{"compound": "Al2O3 on In0.5Ga0.5As(001) with As termination", "system": "As atom (bonded to 1 Al at 2.47 Å, 1 As at 2.55 Å, 1 Ga at 2.55 Å and 1 In at 2.75 Å; 2.5 Å from the defect's centre; 1.1 Å into the In0.5Ga0.5As from the interface) at an As dangling bond (backed by one Al, one Ga and one In) (charge +1; 0.9 Å into the In0.5Ga0.5As from the interface) in a stack", "method": "HSE06 ΔSCF", "remark": "atoms' shifts narrowly missed their lab check; one small model of the interface; the alloy is an ordered stand-in; atoms move off their sites; the defect has rebonded away from its first site", "core-level As 3d binding-energy shift (relative to the same atom without the defect) [eV]": 1.38}
{"compound": "zinc-blende GaAs", "space_group": "F-43m", "system": "N on As's site next to a vacancy of Ga, charge -3, atom: As with 3 Ga at 2.41 to 2.42 Å, 2.2 Å from the defect", "method": "r2SCAN ΔSCF", "remark": "such values missed their lab check; one k-point can split like atoms by about 0.3 eV", "core-level As 3d binding-energy shift (relative to the perfect crystal) [eV]": -1.34, "initial-state part of the As 3d shift (relative to the perfect crystal) [eV]": -1.33, "final-state (screening) part of the As 3d shift (relative to the perfect crystal) [eV]": -0.01}
{"compound": "diamond cubic Si", "space_group": "Fd-3m, No. 227", "system": "interstitial As atom (As_{i}), charge -1, atom: As with 6 Si at 2.26 to 2.91 Å, part of the defect", "method": "HSE06 ΔSCF on r2SCAN geometries", "remark": "such values missed their lab check; one k-point can split like atoms by about 0.3 eV", "core-level As 3d binding-energy shift (relative to As on Si's site at charge +1) [eV]": -2.78}
{"compound": "HfO2 layer on the (110) surface of GaAs", "system": "As atom (bonded to 1 H at 1.51 Å and 3 Ga at 2.44 to 2.52 Å; 1.3 Å into the GaAs from the interface) in a stack", "method": "PBEsol ΔSCF on HSE06 geometries", "remark": "atoms' shifts narrowly missed their lab check; one small model of the interface", "core-level As 3d binding-energy shift (relative to the mean line inside the GaAs) [eV]": 0.54, "initial-state part of the As 3d shift (relative to the mean line inside the GaAs) [eV]": 0.29, "final-state (screening) part of the As 3d shift (relative to the mean line inside the GaAs) [eV]": 0.25}
{"compound": "cubic BAs", "space_group": "F-43m, No. 216", "system": "C at the As position (C_{As}), charge -1, atom: As with 4 B at 2.06 to 2.14 Å, 3.3 Å from the defect", "method": "HSE06 ΔSCF on r2SCAN geometries", "remark": "such values missed their lab check", "core-level As 3d binding-energy shift (relative to the perfect crystal) [eV]": -0.50}
{"compound": "alpha-GaN", "system": "As–As defect pair (As_{N}–As_{N}), charge +2, atom: As with 4 Ga at 2.31 to 2.49 Å and 1 As at 2.55 Å, part of the defect", "method": "PBEsol ΔSCF on r2SCAN geometries", "remark": "such values missed their lab check; less sure, as charge may have moved towards the hole", "core-level As 3d binding-energy shift (relative to As on Ga's site at charge +2) [eV]": -2.92}
{"compound": "4H-SiC", "system": "O–As defect pair (O_{i}–As_{Si}), 4H polytype, charge +1, on the Si site with 4 C at 1.88 to 1.89 Å and the C site with 4 Si at 1.88 to 1.90 Å, atom: As with 4 C at 1.89 to 1.93 Å, part of the defect", "method": "r2SCAN ΔSCF", "remark": "such values missed their lab check", "core-level As 3d binding-energy shift (relative to As on Si's site at charge +1) [eV]": -0.15, "initial-state part of the As 3d shift (relative to As on Si's site at charge +1) [eV]": -0.15, "final-state (screening) part of the As 3d shift (relative to As on Si's site at charge +1) [eV]": 0.00}
{"compound": "fully strained AlAs on (001) GaAs", "system": "As atom (bonded to 2 Al at 2.45 Å and 2 Ga at 2.46 Å; 0.7 Å into the GaAs from the interface) in a stack", "method": "HSE06 ΔSCF", "remark": "atoms' shifts narrowly missed their lab check; one small model of the interface", "core-level As 3d binding-energy shift (relative to the mean line inside the GaAs) [eV]": -0.09}
{"compound": "low quartz (SiO2)", "system": "vacancy–As defect pair (Va_{Si}–As_{Si}), charge -3, atom: As with 4 O at 1.61 to 1.75 Å, part of the defect", "method": "PBEsol ΔSCF on r2SCAN geometries", "remark": "such values missed their lab check; an unsure alignment; less sure, as charge may have moved towards the hole", "core-level As 3d binding-energy shift (relative to As on Si's site at charge +1) [eV]": -4.25}
{"compound": "diamond-cubic Ge", "space_group": "Fd-3m, No. 227", "system": "O–As defect pair (O_{i}–As_{Ge}), at the measured lattice, charge +1, atom: As with 4 Ge at 2.44 to 2.50 Å and 1 O at 2.85 Å, part of the defect", "method": "PBEsol ΔSCF on r2SCAN geometries", "remark": "such values missed their lab check; one k-point can split like atoms by about 0.3 eV; less sure, as charge may have moved towards the hole", "core-level As 3d binding-energy shift (relative to As on Ge's site at charge +1) [eV]": -0.13}
{"compound": "tetragonal GeO2", "system": "vacancy–As defect pair (Va_{O}–As_{Ge}), charge +1, atom: As with 5 O at 1.90 to 2.03 Å, part of the defect", "method": "HSE06 ΔSCF on r2SCAN geometries", "remark": "such values missed their lab check", "core-level As 3d binding-energy shift (relative to As on Ge's site at charge +1) [eV]": -1.42}
{"compound": "CuAu-I ordered InGaAs2", "space_group": "P-4m2", "system": "C on As's site, In and Ga in alternate (001) planes (the real alloy is mostly random), charge -1, atom: As with 2 Ga at 2.50 to 2.57 Å and 2 In at 2.62 Å, 4.0 Å from the defect", "method": "HSE06 ΔSCF on r2SCAN geometries", "remark": "such values missed their lab check; one k-point can split like atoms by about 0.3 eV", "core-level As 3d binding-energy shift (relative to the perfect crystal) [eV]": -0.30}
{"compound": "zinc-blende AlAs", "space_group": "F-43m", "system": "vacancy of As, charge +3, atom: As with 4 Al at 2.39 to 2.51 Å, 4.1 Å from the defect", "method": "PBEsol ΔSCF on r2SCAN geometries", "remark": "such values missed their lab check", "core-level As 3d binding-energy shift (relative to the perfect crystal) [eV]": 0.95}
{"compound": "cubic InP", "space_group": "F-43m, No. 216", "system": "As at the In position (As_{In}), charge +2, atom: As with 4 P at 2.37 Å, part of the defect", "method": "r2SCAN ΔSCF", "remark": "such values missed their lab check; one k-point can split like atoms by about 0.3 eV; less sure, as charge may have moved towards the hole", "core-level As 3d binding-energy shift (relative to As on In's site at charge 0) [eV]": 1.73, "final-state (screening) part of the As 3d shift (relative to As on In's site at charge 0) [eV]": -0.10}